Calculated properties

1. LiTiRhSn (F4̄3m): DFT (LDA) shear modulus (Hill average) 70.31 GPa, Young's modulus (Hill average) 182.8 GPa, elastic constant C11 211.7 GPa, elastic constant C12 123.0 GPa, elastic constant C44 95.79 GPa
2. Na₆S₂Se (I4/mmm): DFT-PBEsol shear modulus (Hill average) 17.46 GPa, Young's modulus (Hill average) 43.38 GPa, elastic constant C11 50.83 GPa, elastic constant C12 17.12 GPa, elastic constant C13 16.01 GPa
3. Ga₆P₄AsSb (P3m1): GFN1-xTB (tight binding) shear modulus (Hill average) 21.14 GPa, Young's modulus (Hill average) 57.12 GPa, elastic constant C11 103.0 GPa, elastic constant C12 53.51 GPa, elastic constant C13 32.02 GPa, elastic constant C33 134.4 GPa
4. ordered BeMgSe₀.₅Te₁.₅ (R3m): PET-OMat-S (machine-learned potential) shear modulus (Hill average) 18.19 GPa, Young's modulus (Hill average) 48.01 GPa, elastic constant C11 74.61 GPa, elastic constant C12 26.88 GPa, elastic constant C13 25.57 GPa, elastic constant C33 96.04 GPa
5. Ba₃SnTi₂O₉ (P3̄m1): DFT-PBEsol shear modulus (Hill average) 107.7 GPa, Young's modulus (Hill average) 266.7 GPa, elastic constant C11 316.9 GPa, elastic constant C12 99.59 GPa, elastic constant C13 94.53 GPa
6. AuAgBr₆ (R3̄): DFT-PBEsol shear modulus (Hill average) 6.21 GPa, Young's modulus (Hill average) 16.32 GPa, elastic constant C11 20.35 GPa, elastic constant C12 6.70 GPa, elastic constant C13 19.77 GPa, elastic constant C33 38.17 GPa
7. Mg₂Mn₅STe₆ (R3m): PET-OMat-S (machine-learned potential) (remark: not the ground state) shear modulus (Hill average) 11.27 GPa, Young's modulus (Hill average) 30.75 GPa, elastic constant C11 55.56 GPa, elastic constant C12 29.68 GPa, elastic constant C13 26.46 GPa, elastic constant C33 62.34 GPa
8. Nb₂MnVPt₄ (Cmmm): SevenNet-l3i5 (machine-learned potential) shear modulus (Hill average) 59.99 GPa, Young's modulus (Hill average) 164.4 GPa, Poisson's ratio (Hill average) 0.370, longitudinal speed of sound in a polycrystal 4.500 km/s, transverse speed of sound in a polycrystal 2.044 km/s, elastic Debye temperature 275.2 K
9. Ti₂N₂O (Cmc2₁): DFT (LDA) shear modulus (Hill average) 26.90 GPa, Young's modulus (Hill average) 74.31 GPa, Poisson's ratio (Hill average) 0.381, longitudinal speed of sound in a polycrystal 6.931 km/s, transverse speed of sound in a polycrystal 3.034 km/s
10. Hf₂Mn₃Ga (R3̄m): PET-OMat-S (machine-learned potential) shear modulus (Hill average) 68.00 GPa, Young's modulus (Hill average) 177.7 GPa, elastic constant C11 242.8 GPa, elastic constant C12 120.5 GPa, elastic constant C13 96.49 GPa, elastic constant C33 268.7 GPa
11. KGaF₃ (P1̄): PET-MAD-S 1.6 (machine-learned potential) shear modulus (Hill average) 11.99 GPa, Young's modulus (Hill average) 30.89 GPa, highest zone-centre vibration of the computed cell 583.9 cm⁻¹, Poisson's ratio (Hill average) 0.288, longitudinal speed of sound in a polycrystal 3.560 km/s, transverse speed of sound in a polycrystal 1.942 km/s
12. YCuOSe (P4/nmm): MACE-MPA-0 (machine-learned potential) shear modulus (Hill average) 24.77 GPa, Young's modulus (Hill average) 66.16 GPa, elastic constant C11 146.6 GPa, elastic constant C12 41.96 GPa, elastic constant C13 41.21 GPa, elastic constant C33 83.03 GPa